Simulation summary

Σ29 (520)[001] symmetric tilt grain boundary in fcc Rh by PBEsol + Landauer transport (remark: the same calculation in r2SCAN missed its lab check) => RA 0.484 fΩ m², average electron reflection coefficient 53.1 %, Landauer conductance per unit cross-sectional area 1.098 ×10¹⁵ S/m²
the Σ17 (410)[001] symmetric tilt grain boundary in bcc Nb by r²SCAN + Landauer transport (remark: this method missed its lab check; may depend on the cell's size) => RA 0.537 fΩ m², average electron reflection coefficient 50.9 %, Landauer conductance per unit cross-sectional area 0.9479 ×10¹⁵ S/m²